crystal	case	method	remark	Bader charge of Ni (ground state) [e]	Bader charge of Ni (with the core hole, counting its charge) [e]
clean (010)-oriented NiSi surface (Pnma convention, b shorter than a and c)	surface Ni atom (bonded to 5 Si, and to Si of the adsorbate; level with the adsorbate-free surface's top heavy atom) beside reacted Si2H6 (split into H4Si2 (on Ni) and 2 × H (on Si)), θ = 0.89 nm⁻²	r2SCAN on r2SCAN+rVV10 geometries	the thin slab distorts; the surface is metastable, as it has a lower form; other products may be lower	-0.39	-0.04
clean NiAl(110) slab	surface Ni atom (bonded to 6 Al and 4 Ni, and to C of the adsorbate; level with the adsorbate-free surface's top heavy atom) beside reacted Ni(CO)4 (split into C3NiO3 (on Al and Ni) and CO (on Ni)), θ = 1.08 nm⁻²	r2SCAN on r2SCAN+rVV10 geometries	other products may be lower	-1.27	-0.58